DFT results

According to DFT-PBE, OsReHf (Cmcm, No. 63) has a ρ of 18.00 g/cc, an energy above the convex hull of competing phases of 64 meV atom⁻¹, a cohesive energy E_c of 7.94 eV per atom and a density of states at the Fermi energy of 1.00 per eV per atom.
At the derived from G₀W₀@HSE06 level, MgBa2H6 (P-3m1, No. 164) shows a ΔE_g (G₀W₀ − HSE06) of 1.24 eV.
At the r2SCAN+U level, ZrFeCa2O6 (P21/c, No. 14) shows a mean atomic volume of 11.8 Å³/atom.
According to r2SCAN+U, CsCoO2 (F-43m) has a mean atomic volume of 19.0 Å³/atom.
According to DFT-r2SCAN, Nb2TiGe2 (P4/mbm, No. 127) (without spin polarization) has a mean atomic volume of 16.4 Å³/atom.
According to PBEsol+DMFT at 600 K, MnCa4O5 (I4/m, No. 87) (double counting: following, kelvin: 600) has a minimum of the magnetic-ion character at the VBM and at the CBM (DMFT, 0 if gapless or if the gap is set by a wide band) of 10 % and a mean persistent Mn moment (DMFT) of 4.9 μB.
At the DFT-r2SCAN level, Cd5Na3K2O5F5 (P4mm, No. 99) shows an E_f of -2.04 eV per atom.
According to DFT-r2SCAN, InPt2Lu (Imm2, No. 44) has an E_f of -1.02 eV per atom.